Within PBEsol, Ti3Ni in P4/mmm (remark: without LO-TO splitting) is found to have a highest phonon wavenumber at q = 0 (without LO–TO splitting) of 290 cm-1.